Task: estimate the AMSET without the carriers' screening of phonons (r2SCAN's bands fitted to HSE06's, with spin-orbit coupling) result for thallium indium diselenide (R3m, #160) (temperature: 300, bands: hse06, carriers: electrons, doping: 19).
Answer: electron mobility at 300 K (AMSET) 93 cm2/V·s, electron mobility μe at 300 K along the second-highest-mobility axis (AMSET) 76 cm2/V·s, ratio of POP to total scattering rate for electrons in the pristine crystal at T = 300 K 99 %, polar optical phonon scattering rate of electrons in the pure crystal at 300 K 73.5 per ps, μn from AMSET at 300 K and 10¹⁹ electrons/cm³ 81 cm2/V·s and electrical conductivity at an electron concentration of 10¹⁹ cm⁻³ and 300 K (AMSET) 131 S/cm
As measured, TlInSe2 (I4/mcm) has an electron mobility of 225 cm²/(V s).

Q: What does r2SCAN, for the best-conducting or the mean polarisation give for Zr12CrAlN16 (P4/mmm, #123)?
A: The lowest plasmon energy (best-conducting or mean polarization) is 1.93 eV.

Q: What does r2SCAN+rVV10 give for Cu3K2Se3 (P4/nmm, #129)?
A: The photon-energy span of the optically clear window above the lowest-lying plasmon mode is 0.61 eV, the hyperbolic window width ΔE is 0.00 eV, the C*ab is 8, the lightness index L* is 49, the a* value is 7 and the b* (yellowness/blueness) is -4.

Q: What does GGA-PBEsol give for HfPt3Cu2Be12 (Imm2)?
A: The volume per atom is 9.9 Å^3/atom.

Q: What does GGA-PBEsol give for ThAlGa3CaN6 (P1, #1)?
A: The theoretical band-gap energy is 2.18 eV.

Task: estimate the the RPA on two polymorphs (on r2SCAN's orbitals) result for m-lanthanum vanadate.
Answer: random-phase approximation (RPA) energy referenced to the alternative crystal structure -5 meV/atom

Q: What does a model fitted to full electron-phonon transport (PBEsol, on bands fitted to HSE06's) give for 1T-tin diselenide (P-3m1, #164) (remark: not converged)?
A: The peak directionally averaged thermoelectric power factor for electrons, predicted by a model fit to full matrix elements is 21 μW/(cm K²).

Q: What does GGA-PBEsol give for NbZr4ScN6 (C2/m, #12)?
A: The shear elastic modulus is 164 GPa and the Young modulus is 409 GPa.